DFT results

We ran r2SCAN on tetragonal TaNbCu3Ru3 in P4mm (lattice parameters set to TaNbCu3Al3 values) and found that its mean nearest-neighbour (NN) spacing is 2.666 angstrom and its mean distance between the ruthenium site and the 12 closest atoms is 2.748 angstrom.
We ran PBEsol on MoRh in R-3m and found that its ΔH_f is -0.04 eV per atom.
When TiNbRh4Al2 in Pmm2 is calculated with PBEsol (remark: doubtful: the average over energy may be far from the value at the Fermi level itself, and can even change the other way), the electronic density of states near the Fermi level (within about 0.2 eV) is 0.734 states/eV per atom.
We ran PBEsol on tetragonal Sc3ZnGa2 in P4/mmm and found that its B_0 is 85 GPa.
We ran r2SCAN on cubic ZrGe in Fm-3m and found that its a is 5.471 angstrom, its crystal density is 6.646 g/cm^3, its mean nearest-neighbour (NN) spacing is 2.736 angstrom and its shortest Zr–X distance (X any atom) is 2.736 angstrom.
When monoclinic B2BrI5 in Pm (at a pressure of 6 GPa) is calculated with r2SCAN+D3(BJ), the V/N is 27.8 A^3/atom.
We ran r2SCAN+D3(BJ) on orthorhombic CBrN in Pmmn and found that its minimum optical phonon frequency ω_min at the Γ point (imaginary modes negative) is 53.45 cm^-1.
We ran LDA on tetragonal Cs2TeBr4I2 in I4/mmm and found that its V/N is 36.2 A^3/atom.
We ran HSE03 on orthorhombic AgPSe in Pnma and found that its theoretical energy gap is 0.00 eV.
When TiMo5Si4 in P4/mmm is calculated with MACE-MPA-0 (machine-learned potential), the B_0 is 200 GPa.
When Ta6CN5 in P-6m2 is calculated with r2SCAN+SOC, the electronic density of states near the Fermi level (within about 0.4 eV) is 0.257 states/eV per atom.
When rhombohedral InGa2B2As5 in R3m is calculated with PBEsol, the V/N is 19.9 A^3/atom.
When trigonal LaLuCu2O4 in P-3m1 is calculated with PBEsol, the C33 is 250.6 GPa, the C44 is 10.67 GPa and the Poisson's ratio ν_H in the Hill approximation is 0.392.
When tetragonal Pt3Zn in I4/mmm is calculated with rSCAN, the theoretical energy gap is 0.00 eV.
We ran PET-OMAD-S (machine-learned potential) on orthorhombic Sr2Au3Ga in Pmm2 and found that its minimum optical phonon frequency ω_min at the Γ point (imaginary modes negative) is 48.38 cm^-1.
We ran r2SCAN+SOC on Sr2ZnCd3Pb2Si2 in C2 (remark: doubtful: it includes the strain energy of another functional's geometry) and found that its ΔH_f is -0.23 eV per atom.